Simulation summary

* L12 Pt3Ti in Pm-3m, cubic, Ba replacing Ti (Ba_Ti), substitution level 1/8: PBEsol (remark: doubtful) substitutional energy 3.11 eV
* PtRu2Sc3 in P-3m1, trigonal, neutral Sc monovacancy (V_Sc) (next to 4 Pt and 4 Ru), simulation box of 36 atoms: PBEsol mean density of states in a window of roughly ±0.4 eV centred on E_F 0.530 states/eV per atom
* NiCo3 in I4/mmm, tetragonal: PBEsol heat of formation 0.00 eV atom⁻¹
* SnIn4Mg4 in I4/mmm, tetragonal: PBEsol heat of formation -0.09 eV atom⁻¹
* BeRbCl3 in Cmc2_1, orthorhombic, neutral F interstitial defect (F_i), simulation box of 30 atoms: r²SCAN theoretical largest gap near E_F 4.877 eV, theoretical energy separation between the highest filled and lowest empty states 1.270 eV
* AlCsSe2 in C2/c, monoclinic, (001) surface plane, 5.5-Å-thick slab: HSE06 VBM depth below vacuum 5.45 eV
* Al4BaO7 in Pmn2_1, orthorhombic, Ga replacing Al (Ga_Al) (site 2 of 2), doped with 12.5% gallium: r²SCAN strong optical absorption onset E_onset at 10 μm⁻¹ 6.260 eV, spectral reflectance at 589 nm 6.710 %, n(589 nm) 1.699, 589 nm extinction coefficient 0.000, n(193 nm) 2.062, 193 nm extinction coefficient 0.192
* Ni3Cu2Al in P-3m1, (0001) surface, 6.2 Å film: BEEF-vdW (remark: doubtful: it includes the strain energy of another functional's geometry) specific surface energy 1.89 J m⁻²